First-principles data

Q: What does LAK on r²SCAN geometries give for a Zn atom (bonded to 4 O; 2.74 Å from the defect) at an O vacancy (charge +2; the missing O was bonded to 1 In and 3 Zn; nearest metals Zn at 2.0 Å, In at 2.2 Å, Zn at 2.4 Å, Zn at 2.7 Å and Zn at 3.3 Å) in amorphous InGaZnO4 (remark: such values missed their lab check; a learned potential made the glass; includes a lasting rearrangement of the glass)?
A: The ⁶⁷Zn NMR quadrupolar coupling parameter C_Q is -17.2 MHz.